formula & space group & system & theory & remark & result \\
\hline
rutile titanium dioxide & P4$_{2}$/mnm & complex of an O-site vacancy and a Ga dopant on a Ti site, charge 0, spin 1/2, about C1 symmetry, nucleus: O with 3 Ti at 1.84 to 2.02 Å, 2.02 Å from the atom with the most spin & PBEsol on HSE06 geometries & the defect's images may have set the spin's place & isotropic ¹⁷O hyperfine coupling a 4.27 MHz; axial ¹⁷O hyperfine coupling b (A∥ = a + 2b) -1.98 MHz; quadrupole coupling eQVzz/h of ¹⁷O -1.19 MHz; net spin on the atom (in its Voronoi cell) 0.013 electrons \\
monoclinic zirconia & - & complex of an interstitial F atom and a Ga dopant on a Zr site, charge -1, spin 1/2, about C1 symmetry, nucleus: O with 1 O at 2.07 Å and 3 Zr at 2.22 to 2.27 Å, part of the defect and with the most spin & PBEsol on HSE06 geometries & this charge is never the stable one & isotropic ¹⁷O hyperfine coupling a -35.7 MHz; axial ¹⁷O hyperfine coupling b (A∥ = a + 2b) -84.3 MHz; quadrupole coupling eQVzz/h of ¹⁷O -7.41 MHz; net spin on the atom (in its Voronoi cell) 0.543 electrons \\
monoclinic hafnium oxide & P2$_{1}$/c & complex of a W dopant on a Hf site and a C dopant on an O site, charge +1, spin 1/2, on the O site with 4 Hf at a mean 2.20 Å, about C1 symmetry, nucleus: O with 1 W at 1.96 Å and 2 Hf at 2.15 to 2.16 Å, 2.62 Å from the atom with the most spin & r2SCAN on HSE06 geometries & this charge is never the stable one; in a test radical the isotropic part was over 25% off the all-electron value & isotropic ¹⁷O hyperfine coupling a -11.2 MHz; axial ¹⁷O hyperfine coupling b (A∥ = a + 2b) -5.33 MHz \\
rutile germanium dioxide & - & Ag dopant on a Ge site, charge -1, spin 1, about D2h symmetry, nucleus: O with 2 Ge at 1.82 to 1.84 Å and 1 Ag at 2.06 Å, 2.06 Å from the atom with the most spin, mean of 4 alike & PBEsol on HSE06 geometries & - & isotropic ¹⁷O hyperfine coupling a -34.9 MHz; axial ¹⁷O hyperfine coupling b (A∥ = a + 2b) -14.5 MHz; quadrupole coupling eQVzz/h of ¹⁷O 8.06 MHz; net spin on the atom (in its Voronoi cell) 0.171 electrons \\
periclase (magnesium oxide) & - & complex of a B dopant on a Mg site and a B dopant on a Mg site, charge -1, spin 1/2, about C2v symmetry, nucleus: O with 1 B at 1.44 Å and 4 Mg at 1.97 to 2.23 Å, 1.44 Å from the atom with the most spin, mean of 2 alike & PBEsol on HSE06 geometries & - & isotropic ¹⁷O hyperfine coupling a 0.36 MHz; axial ¹⁷O hyperfine coupling b (A∥ = a + 2b) -7.10 MHz; quadrupole coupling eQVzz/h of ¹⁷O -4.15 MHz; net spin on the atom (in its Voronoi cell) 0.040 electrons \\
monoclinic gallium oxide & - & complex of a Ga-site vacancy and a Ca dopant on a Ga site, charge -1, spin 1/2, on the Ga site with 4 O at a mean 1.84 Å and the Ga site with 6 O at a mean 2.00 Å, about C1 symmetry, nucleus: O with 1 O at 1.30 Å, 1 Ga at 2.18 Å and 1 Ca at 2.37 Å, with the most spin & HSE & - & isotropic ¹⁷O hyperfine coupling a -47.3 MHz; axial ¹⁷O hyperfine coupling b (A∥ = a + 2b) -85.8 MHz; net spin on the atom (in its Voronoi cell) 0.493 electrons; net s spin on the atom (in its PAW sphere) 0.009 electrons; net p spin on the atom (in its PAW sphere) 0.404 electrons \\
ordered Hf$_{0.5}$Zr$_{0.5}$O$_{2}$ & Pc & complex of a Ta dopant on a Hf site and an Al dopant on a Zr site, polar orthorhombic phase, Hf and Zr in alternate (001) planes, charge -1, spin 1/2, about C1 symmetry, nucleus: O with 1 Ta at 2.01 Å, 1 Zr at 2.14 Å and 1 Hf at 2.16 Å, 2.01 Å from the atom with the most spin & r2SCAN on HSE06 geometries & in a test radical the isotropic part was over 25% off the all-electron value & isotropic ¹⁷O hyperfine coupling a 0.89 MHz; axial ¹⁷O hyperfine coupling b (A∥ = a + 2b) -2.44 MHz \\
cubic yttrium oxide & Ia$\bar{3}$ & complex of a N dopant on an O site and an Al dopant on an Y site, charge 0, spin 1/2, on the Y site with 6 O at a mean 2.28 Å, about C1 symmetry, nucleus: O with 1 Al at 1.85 Å and 3 Y at 2.33 to 2.41 Å, 2.9 Å from the atom with the most spin & DD-PBE0 on HSE06 geometries & - & isotropic ¹⁷O hyperfine coupling a -5.59 MHz; axial ¹⁷O hyperfine coupling b (A∥ = a + 2b) -3.24 MHz; quadrupole coupling eQVzz/h of ¹⁷O -1.62 MHz; net spin on the atom (in its Voronoi cell) 0.018 electrons \\
hexagonal La2O3 & P-3m1 & Ni on La's site, charge -2, spin 1/2, about C1 symmetry, nucleus: O with 1 Ni at 1.94 Å and 3 La at 2.37 to 2.43 Å, 1.94 Å from the atom with the most spin, mean of 2 alike & HSE & - & isotropic ¹⁷O hyperfine coupling a -3.85 MHz; axial ¹⁷O hyperfine coupling b (A∥ = a + 2b) -2.64 MHz; quadrupole coupling eQVzz/h of ¹⁷O -2.55 MHz; field-gradient asymmetry η 0.36; net spin on the atom (in its Voronoi cell) 0.004 electrons \\
hafnon (hafnium silicate) & - & complex of an Y dopant on a Hf site and a P dopant on a Si site, charge -1, spin 1/2, about C1 symmetry, nucleus: O with 1 P at 1.68 Å and 2 Hf at 2.11 to 2.18 Å, 1.68 Å from the atom with the most spin & HSE & this charge is never the stable one & isotropic ¹⁷O hyperfine coupling a -138 MHz; axial ¹⁷O hyperfine coupling b (A∥ = a + 2b) -26.2 MHz; quadrupole coupling eQVzz/h of ¹⁷O -4.23 MHz; field-gradient asymmetry η 0.69; net spin on the atom (in its Voronoi cell) 0.165 electrons; net s spin on the atom (in its PAW sphere) 0.015 electrons \\
zincite (zinc oxide) & - & Re dopant on a Zn site, charge +3, spin 1, about C3v symmetry, nucleus: O with 4 Zn at 1.90 to 2.00 Å, 4.36 Å from the atom with the most spin, mean of 6 alike & HSE & - & isotropic ¹⁷O hyperfine coupling a -1.07 MHz; axial ¹⁷O hyperfine coupling b (A∥ = a + 2b) -0.35 MHz; quadrupole coupling eQVzz/h of ¹⁷O -0.83 MHz; field-gradient asymmetry η 0.21; net spin on the atom (in its Voronoi cell) 0.003 electrons; net p spin on the atom (in its PAW sphere) 0.002 electrons \\
corundum (alumina) & - & Mn dopant on an Al site, charge 0, spin 2, about C1 symmetry, nucleus: O with 3 Al at 1.83 to 1.97 Å and 1 Mn at 2.07 Å, 2.07 Å from the atom with the most spin & DD-PBE0 on HSE06 geometries & - & isotropic ¹⁷O hyperfine coupling a -9.33 MHz; axial ¹⁷O hyperfine coupling b (A∥ = a + 2b) -1.66 MHz; quadrupole coupling eQVzz/h of ¹⁷O 2.52 MHz; net spin on the atom (in its Voronoi cell) 0.044 electrons \\
alpha-quartz silica & - & complex of an interstitial Na atom and a C dopant on an O site, charge 0, spin 1/2, about C1 symmetry, nucleus: O with 2 Si at 1.61 to 1.62 Å, 2.8 Å from the atom with the most spin & HSE & - & isotropic ¹⁷O hyperfine coupling a -9.93 MHz; axial ¹⁷O hyperfine coupling b (A∥ = a + 2b) -3.76 MHz; quadrupole coupling eQVzz/h of ¹⁷O -5.22 MHz; field-gradient asymmetry η 0.21; net spin on the atom (in its Voronoi cell) 0.022 electrons; net s spin on the atom (in its PAW sphere) 0.001 electrons \\
zinc-blende GaP & F-43m & O on P's site next to Zn on Ga's site, charge -1, spin 1/2, about Cs symmetry, nucleus: O with 2 Ga at 1.94 Å and 1 Zn at 2.12 Å, part of the defect, 2.75 Å from the atom with the most spin & r2SCAN on HSE06 geometries & this charge is never the stable one; in a test radical the isotropic part was over 25% off the all-electron value & isotropic ¹⁷O hyperfine coupling a -176 MHz; axial ¹⁷O hyperfine coupling b (A∥ = a + 2b) -8.62 MHz \\
InGaZnO4 & P2/m & Li on Zn's site next to Mg on Zn's site, Ga and Zn ordered in rows, charge +1, spin 1, about Cs symmetry, nucleus: O with 1 Li at 1.92 Å and 3 In at 2.14 to 2.15 Å, 2.84 Å from the atom with the most spin & HSE & - & isotropic ¹⁷O hyperfine coupling a -5.82 MHz; axial ¹⁷O hyperfine coupling b (A∥ = a + 2b) 3.14 MHz; quadrupole coupling eQVzz/h of ¹⁷O 2.47 MHz; field-gradient asymmetry η 0.21; net spin on the atom (in its Voronoi cell) 0.068 electrons; net s spin on the atom (in its PAW sphere) 0.002 electrons \\